Computed values

Q: What does DFT (r2SCAN) give for Cu2CdGeSeS3 in Cm?
A: The Cu rms displacement from equilibrium along a, ⟨u_a²⟩^(1/2), at 298 K is 0.126 Å, the √⟨u_b²⟩ of Cu at 298 K is 0.132 Å, the rms displacement of Cu along c at 298 K is 0.128 Å, the Cd rms displacement from equilibrium along a, ⟨u_a²⟩^(1/2), at 298 K is 0.118 Å, the √⟨u_b²⟩ of Cd at 298 K is 0.118 Å and the rms displacement of Cd along c at 298 K is 0.128 Å.

Q: What does hybrid DFT (HSE06) give for cubic iron thioaluminate in Fd-3m?
A: The theoretical lowest direct bandgap is 2.61 eV.

Task: estimate the r²SCAN with HSE06 band edges result for La on Ba's site in BaSbO2Cl in Cmcm (in the growth that favours it most) (remark: further charges may be stable).
Answer: formation energy at the VBM for charge state +1 -1.32 eV

Q: What does DFT (r2SCAN) give for monoclinic NaPb2IO6 in P2_1/c?
A: The I rms displacement from equilibrium along a, ⟨u_a²⟩^(1/2), at 298 K is 0.076 Å, the √⟨u_b²⟩ of I at 298 K is 0.072 Å, the rms displacement of I along c at 298 K is 0.073 Å, the O rms displacement from equilibrium along a, ⟨u_a²⟩^(1/2), at 298 K is 0.121 Å, the √⟨u_b²⟩ of O at 298 K is 0.119 Å and the rms displacement of O along c at 298 K is 0.121 Å.